Within r2SCAN, half-Heusler TmNiBi (remark: may be too low, without LO-TO splitting) is found to have an upper limit of the phonon spectrum of 185 1/cm.

Within r2SCAN, NbO(PO₄) (P4/n, no. 85) is found to have an upper limit of the phonon spectrum of 1235 1/cm, a maximum longitudinal phonon frequency at the Gamma point of 1227 1/cm, an average phonon frequency of 492 1/cm, a ΘD from the first moment of the phonon DOS of 943 K, a largest gap in the phonon spectrum of 94 1/cm and a ZPVE of 91.4 meV/atom.

Within r²SCAN+rVV10, BaGeS₂ (P2₁/c, no. 14) is found to have an upper limit of the phonon spectrum of 351 1/cm and a maximum longitudinal phonon frequency at the Gamma point of 351 1/cm.

Within r2SCAN, ZrNb(PO₄)₃ (R3c, no. 161) is found to have an upper limit of the phonon spectrum of 1287 1/cm, an average phonon frequency of 500 1/cm, a ΘD from the first moment of the phonon DOS of 960 K, a largest gap in the phonon spectrum of 251 1/cm, a ZPVE of 93.1 meV/atom and a specific heat capacity at constant volume cV (T = 298 K) of 0.583 kJ/(kg K).

Gd₂GeO₅ (P2₁/c, no. 14) was studied in r2SCAN, where its upper limit of the phonon spectrum equals 863 1/cm, its maximum longitudinal phonon frequency at the Gamma point equals 852 1/cm, its average phonon frequency equals 339 1/cm, its ΘD from the first moment of the phonon DOS equals 650 K, its largest gap in the phonon spectrum equals 129 1/cm and its ZPVE equals 63.0 meV/atom.

Ti₂Ge₃Si (Pmma, no. 51) was studied in r2SCAN, where its upper limit of the phonon spectrum equals 337 1/cm, its average phonon frequency equals 213 1/cm, its ΘD from the first moment of the phonon DOS equals 410 K, its largest gap in the phonon spectrum equals 0 1/cm, its ZPVE equals 39.7 meV/atom and its specific heat capacity at constant volume cV (T = 298 K) equals 0.398 kJ/(kg K).

NaSrFeF₆ (P2₁2₁2₁, no. 19) was studied in r²SCAN+U, where its upper limit of the phonon spectrum equals 569 1/cm, its maximum longitudinal phonon frequency at the Gamma point equals 569 1/cm, its average phonon frequency equals 251 1/cm, its ΘD from the first moment of the phonon DOS equals 482 K, its largest gap in the phonon spectrum equals 44 1/cm and its ZPVE equals 46.8 meV/atom.

Within r2SCAN, Ti2Nb2C3 (C2/m) is found to have an upper limit of the phonon spectrum of 692 1/cm, an average phonon frequency of 398 1/cm, a ΘD from the first moment of the phonon DOS of 764 K, a largest gap in the phonon spectrum of 135 1/cm, a ZPVE of 74.1 meV/atom and a specific heat capacity at constant volume cV (T = 298 K) of 0.400 kJ/(kg K).

CsCl-type RuSi (Pm-3m, no. 221) was studied in r2SCAN, where its upper limit of the phonon spectrum equals 489 1/cm, its average phonon frequency equals 251 1/cm, its ΘD from the first moment of the phonon DOS equals 482 K, its largest gap in the phonon spectrum equals 0 1/cm, its ZPVE equals 46.7 meV/atom and its specific heat capacity at constant volume cV (T = 298 K) equals 0.339 kJ/(kg K).

Within r2SCAN, MgZn2TeO6 (C2/c) is found to have an upper limit of the phonon spectrum of 783 1/cm, a maximum longitudinal phonon frequency at the Gamma point of 783 1/cm, an average phonon frequency of 382 1/cm, a ΘD from the first moment of the phonon DOS of 732 K, a largest gap in the phonon spectrum of 7 1/cm and a ZPVE of 71.0 meV/atom.

Cs₂NaMnF₆ (I4/mmm, no. 139) was studied in r²SCAN+U, where its upper limit of the phonon spectrum equals 574 1/cm, its maximum longitudinal phonon frequency at the Gamma point equals 574 1/cm, its average phonon frequency equals 210 1/cm, its ΘD from the first moment of the phonon DOS equals 403 K, its largest gap in the phonon spectrum equals 117 1/cm and its ZPVE equals 39.0 meV/atom.

Ba₃NiRu₂O₉ (P6₃/mmc, no. 194) was studied in r²SCAN+U, where its upper limit of the phonon spectrum equals 749 1/cm, its average phonon frequency equals 304 1/cm, its ΘD from the first moment of the phonon DOS equals 584 K, its largest gap in the phonon spectrum equals 25 1/cm, its ZPVE equals 56.6 meV/atom and its specific heat capacity at constant volume cV (T = 298 K) equals 0.372 kJ/(kg K).

Bi(SO₄)F (C2/m, no. 12) was studied in r2SCAN, where its upper limit of the phonon spectrum equals 1291 1/cm, its maximum longitudinal phonon frequency at the Gamma point equals 1291 1/cm, its average phonon frequency equals 422 1/cm, its ΘD from the first moment of the phonon DOS equals 810 K, its largest gap in the phonon spectrum equals 297 1/cm and its ZPVE equals 78.5 meV/atom.

Within r2SCAN, K₂S₂O₇ (C2/c, no. 15) is found to have an upper limit of the phonon spectrum of 1343 1/cm, a maximum longitudinal phonon frequency at the Gamma point of 1343 1/cm, an average phonon frequency of 463 1/cm, a ΘD from the first moment of the phonon DOS of 887 K, a largest gap in the phonon spectrum of 243 1/cm and a ZPVE of 86.0 meV/atom.

Within r2SCAN, B2 WMo is found to have an upper limit of the phonon spectrum of 273 1/cm, an average phonon frequency of 183 1/cm, a ΘD from the first moment of the phonon DOS of 351 K, a largest gap in the phonon spectrum of 0 1/cm, a ZPVE of 34.0 meV/atom and a specific heat capacity at constant volume cV (T = 298 K) of 0.166 kJ/(kg K).

Within r²SCAN+rVV10, BaZnBiF (P4/nmm) (remark: has imaginary modes; may be too low, without LO-TO splitting) is found to have an upper limit of the phonon spectrum of 264 1/cm.

C₉H₉Br₂CuN₂ (C2/m, no. 12) was studied in r²SCAN+rVV10, where its upper limit of the phonon spectrum equals 3202 1/cm, its average phonon frequency equals 1063 1/cm, its ΘD from the first moment of the phonon DOS equals 2040 K, its largest gap in the phonon spectrum equals 1382 1/cm, its ZPVE equals 197.8 meV/atom and its specific heat capacity at constant volume cV (T = 298 K) equals 0.640 kJ/(kg K).

AuInCr₄S₈ (F-43m, no. 216) was studied in r2SCAN (remark: may be too low, without LO-TO splitting), where its upper limit of the phonon spectrum equals 390 1/cm.

Within r2SCAN, Al₂CO (I-42d, no. 122) is found to have an upper limit of the phonon spectrum of 944 1/cm, a maximum longitudinal phonon frequency at the Gamma point of 944 1/cm, an average phonon frequency of 476 1/cm, a ΘD from the first moment of the phonon DOS of 912 K, a largest gap in the phonon spectrum of 139 1/cm and a ZPVE of 88.5 meV/atom.

Within r2SCAN, Cu₂Te₂O₅Br₂ (P-4, no. 81) is found to have an upper limit of the phonon spectrum of 768 1/cm, a maximum longitudinal phonon frequency at the Gamma point of 762 1/cm, an average phonon frequency of 277 1/cm, a ΘD from the first moment of the phonon DOS of 531 K, a largest gap in the phonon spectrum of 97 1/cm and a ZPVE of 51.5 meV/atom.

MgCd₃O₄ (P-43m, no. 215) was studied in r2SCAN, where its upper limit of the phonon spectrum equals 559 1/cm, its maximum longitudinal phonon frequency at the Gamma point equals 554 1/cm, its average phonon frequency equals 292 1/cm, its ΘD from the first moment of the phonon DOS equals 560 K, its largest gap in the phonon spectrum equals 83 1/cm and its ZPVE equals 54.3 meV/atom.

EuIrAgH₆ (F-43m, no. 216) was studied in r2SCAN (remark: may be too low, without LO-TO splitting), where its upper limit of the phonon spectrum equals 2018 1/cm.

Cu₂HgO₄ (I4₁/a, no. 88) was studied in r2SCAN, where its upper limit of the phonon spectrum equals 692 1/cm, its average phonon frequency equals 344 1/cm, its ΘD from the first moment of the phonon DOS equals 659 K, its largest gap in the phonon spectrum equals 68 1/cm, its ZPVE equals 63.9 meV/atom and its specific heat capacity at constant volume cV (T = 298 K) equals 0.344 kJ/(kg K).

CuAuIn₂Te₄ (I-42m, no. 121) was studied in r²SCAN+rVV10 (remark: may be too low, without LO-TO splitting), where its upper limit of the phonon spectrum equals 190 1/cm.

Sr₂MnAlO₅ (Ima2, no. 46) was studied in r²SCAN+U, where its upper limit of the phonon spectrum equals 863 1/cm, its maximum longitudinal phonon frequency at the Gamma point equals 856 1/cm, its average phonon frequency equals 344 1/cm, its ΘD from the first moment of the phonon DOS equals 660 K, its largest gap in the phonon spectrum equals 22 1/cm and its ZPVE equals 64.0 meV/atom.

Mg₆Se₅S (C2/m, no. 12) was studied in r2SCAN, where its upper limit of the phonon spectrum equals 341 1/cm, its average phonon frequency equals 176 1/cm, its ΘD from the first moment of the phonon DOS equals 337 K, its largest gap in the phonon spectrum equals 0 1/cm, its ZPVE equals 32.7 meV/atom and its specific heat capacity at constant volume cV (T = 298 K) equals 0.489 kJ/(kg K).

Within r²SCAN+U, CdCrF₆ (R-3, no. 148) is found to have an upper limit of the phonon spectrum of 707 1/cm, a maximum longitudinal phonon frequency at the Gamma point of 699 1/cm, an average phonon frequency of 286 1/cm, a ΘD from the first moment of the phonon DOS of 548 K, a largest gap in the phonon spectrum of 46 1/cm and a ZPVE of 53.1 meV/atom.

La₃Ni (Pnma, no. 62) was studied in r2SCAN, where its upper limit of the phonon spectrum equals 134 1/cm, its average phonon frequency equals 74 1/cm, its ΘD from the first moment of the phonon DOS equals 141 K, its largest gap in the phonon spectrum equals 6 1/cm, its ZPVE equals 13.7 meV/atom and its specific heat capacity at constant volume cV (T = 298 K) equals 0.207 kJ/(kg K).

Within r2SCAN, rhombohedral CsPbF₃ is found to have an upper limit of the phonon spectrum of 410 1/cm, an average phonon frequency of 129 1/cm, a ΘD from the first moment of the phonon DOS of 248 K, a largest gap in the phonon spectrum of 29 1/cm, a ZPVE of 24.0 meV/atom and a specific heat capacity at constant volume cV (T = 298 K) of 0.300 kJ/(kg K).

Within r2SCAN, Ba₃Mn₂S₇ (I4/mmm, no. 139) is found to have an upper limit of the phonon spectrum of 316 1/cm, an average phonon frequency of 148 1/cm, a ΘD from the first moment of the phonon DOS of 283 K, a largest gap in the phonon spectrum of 0 1/cm, a ZPVE of 27.5 meV/atom and a specific heat capacity at constant volume cV (T = 298 K) of 0.381 kJ/(kg K).

Within r2SCAN, Nb₄Co₂C (Fd-3m, no. 227) is found to have an upper limit of the phonon spectrum of 654 1/cm, an average phonon frequency of 242 1/cm, a ΘD from the first moment of the phonon DOS of 463 K, a largest gap in the phonon spectrum of 293 1/cm, a ZPVE of 44.9 meV/atom and a specific heat capacity at constant volume cV (T = 298 K) of 0.304 kJ/(kg K).

Within r2SCAN, ErAsTe (Pnma) is found to have an upper limit of the phonon spectrum of 228 1/cm, an average phonon frequency of 122 1/cm, a ΘD from the first moment of the phonon DOS of 234 K, a largest gap in the phonon spectrum of 9 1/cm, a ZPVE of 22.7 meV/atom and a specific heat capacity at constant volume cV (T = 298 K) of 0.196 kJ/(kg K).